Computed values

| formula | symmetry | system | theory | electronic DOS in a window of about ±0.4 eV centered on the Fermi energy [states/eV per atom] |
|---|---|---|---|---|
| hexagonal intermetallic Cu₆InSn | P6̄m2 | - | AM05 | 0.288 |
| monoclinic Cu₂GeHgSe₂Te₂ | C2 | cadmium substitutional on mercury (Cd_Hg), 1 in every 4 substituted | HSE06 | 0.019 |
| V6RhSi | Pm-3 | - | r2SCAN | 1.061 |
| orthorhombic BiS₂Sc₄Te | Pmmm | - | LDA | 0.643 |